Simulation summary

Within GGA-PBEsol, hcp copper (P6<sub>3</sub>/mmc) (-1.6% biaxial strain in the (0001) plane) is found to have an a of 2.484 angstrom, a cell length c of 4.167 angstrom, a crystal density of 9.480 g/cc, an avg. NN distance r<sub>NN</sub> of 2.484 angstrom, a smallest first-neighbour distance of copper of 2.484 angstrom and a longest Cu bond length in the first coordination shell of 2.529 angstrom. Experimentally, unstrained Cu (Fm-3m) has a density of 8.92 g/cm³ (annealed).